We ran r2SCAN on interfacial Ta at coincident Ru(0001)/w-AlN(000-1) (N-terminated) (A = 0.76 nm² per solute, coincidence lattice of 4:3 surface meshes, azimuthal rotation 30°, AlN strained by 0.5% and 0.5%) (remark: not checked against measurements; an idealized interface, with no sites tried inside the AlN) and found that its surface segregation energy E_seg^surf relative to substitution in bulk Ru, solute on the Ru fracture surface (negative if bound) is -0.39 eV.